Formula & Symmetry & Theory & Remark & Compression modulus [GPa] & experiment \\
\hline
HfZr₃Ti₄As₄ & No. 38 & DFT (r2SCAN) & - & 146 & - \\
SrCaRuCuZn₆ & No. 8 & PET-OMat-S (machine-learned potential) & - & 57 & - \\
Sr₂ZrTaO₆ & No. 225 & DFT (r2SCAN) & - & 181 & - \\
V5Co8 & R-3m & PET-OMat-S (machine-learned potential) & - & 195 & - \\
LiCaAs & P4/nmm & MACE-MPA-0+D3(BJ) (machine-learned potential) & - & 49 & - \\
Ir₂Bi₂TeS & No. 4 & PET-OMAD-S (machine-learned potential) & - & 127 & - \\
La₄SnPbGe₄ & No. 83 & PET-MAD-S 1.6 (machine-learned potential) & - & 55 & - \\
Sr₃Ru₄Sn₄ & No. 217 & hybrid DFT (HSE06) & - & 90 & - \\
CuAgGa₄As₂Te₄ & No. 21 & DFT (r2SCAN) & - & 57 & - \\
Li2TeF6 & P312 & WC & - & 35 & - \\
Ta4Au & Fmmm & EAM (force field) & doubtful: it relaxed to a cell whose proportions differ from the given one's by over 8% & 168 & - \\
BaSr₂Lu₄O₉ & No. 146 & MACE-MPA-0 (machine-learned potential) & - & 116 & - \\
Li2ZnCdAs2 & P-4m2 & DFT (r2SCAN) & - & 56 & - \\
Ca₂Mg₃La & No. 123 & MACE-MPA-0 (machine-learned potential) & - & 28 & - \\
Cs₂K₂ZnBiSb & No. 160 & DFT-PBEsol & - & 11 & - \\
Ir4Al2InSn3 & Pm & PET-OMat-S (machine-learned potential) & - & 138 & - \\
MoWPt₂ & No. 12 & PET-OMAD-S (machine-learned potential) & - & 298 & - \\
MgY₃Ir₃Zn₂ & No. 38 & DFT-PBEsol & - & 116 & - \\
BiSb5Se9 & Cm & PET-OMat-S+D3(BJ) (machine-learned potential) & - & 39 & - \\
Ca2SnSiO6 & C2/m & B3LYP & - & 162 & - \\
ZnCdSi₂As₄ & No. 82 & SevenNet-l3i5 (machine-learned potential) & - & 61 & - \\
MgZn₂SSe₂ & No. 119 & SevenNet-0 (machine-learned potential) & - & 58 & - \\
La₂PtSi & No. 11 & PET-OMAD-S (machine-learned potential) & - & 76 & - \\
RuCo₄Al₅ & No. 123 & PET-OMat-S (machine-learned potential) & - & 178 & - \\
CsRb3Pd2Se4 & Cm & hybrid DFT (HSE06) & - & 28 & - \\
CoPt₄Ni₂Cu & No. 99 & PET-OMat-S (machine-learned potential) & - & 196 & - \\
CoNiCu6Al4 & C2/m & PET-OMat-S (machine-learned potential) & - & 126 & - \\
magnesium orthogermanate (Mg₂GeO₄) & No. 164 & hybrid DFT (HSE06) & - & 118 & Mg2GeO4 (olivine, Pnma): bulk modulus 122.6 GPa (298 K) \\
GeSeTe & No. 24 & PET-MAD-S 1.6 (machine-learned potential) & - & 18 & - \\
Mg₃Y₂ & No. 123 & MEAM (force field) & - & 43 & - \\
PbSn5SeS5 & P1 & PET-MAD-S 1.6 (machine-learned potential) & - & 27 & - \\
Y₆FeSn₂ & No. 189 & DFT-PBEsol & - & 59 & - \\